Calculated properties

DFT-r2SCAN predicts that the Cu2As/AlGaN2(000-1) contact has a γ_int of 1.63 J m⁻².

r2SCAN+rVV10 gives the cubic CoSi2(111)/monoclinic Y2SiO5(20-1) interface (remark: this method failed a lab check: work of separation) an ideal work of separation (W_sep) of 1.28 J m⁻².

r2SCAN+rVV10 predicts that the epitaxial SrZrO3/Ge(100) interface, with 0 added O atoms (remark: an idealized interface; not checked against measurements) has an inverse interfacial capacitance density in the optical limit of 9.0 m²/F and an excess equivalent oxide thickness Δteq at fixed ionic positions of 3.1 Å.

DFT-r2SCAN gives the interface between TiV and ZrO2 (remark: a learned potential made the glass) a work function of the separated electrode of 3.693 eV and a work of adhesion Wad for rigid separation of 4.397 J m⁻².